Simulation summary

amorphous multicomponent oxide with In, Ga and Zn cations in a mole ratio of 1:1:4, 12 non-hydroxyl O atoms (those within 4 Å of the defect) at interstitial H (charge +1; as a hydroxyl; nearest metals Zn at 2.3 Å, Ga at 2.4 Å, Zn at 2.5 Å, Ga at 2.6 Å and Zn at 3.1 Å); DFT (r2SCAN) (remark: not checked against measurements; a learned potential made the glass; includes a lasting rearrangement of the glass; without the cell's charged background, about 0.2 eV higher per unit of positive charge); mean initial-state O 1s binding-energy shift (relative to the same atoms without the defect): 0.05 eV
amorphous Ga-Zn mixed oxide with a molar Ga-to-Zn ratio of 5:1, Ga atom (neighbours O at 1.81, 1.84 and 1.86 Å; nearest metal Ga at 2.84 Å; 1.74 Å from the defect) with the most spin in its sphere at an O vacancy with one H 2.3 Å away (charge 0; as H on metal; the missing O was bonded to 3 Ga; the metals nearest to the vacant site are Ga at 1.6 Å, Ga at 1.7 Å, Ga at 1.9 Å, Zn at 3.2 Å and Ga at 3.3 Å); HSE06 on r2SCAN geometries (remark: a learned potential made the glass; this form is never the stable one in HSE06); net s spin on the atom (in its PAW sphere): 0.087 electrons; net p spin on the atom (in its PAW sphere): 0.098 electrons; net d spin on the atom (in its PAW sphere): 0.012 electrons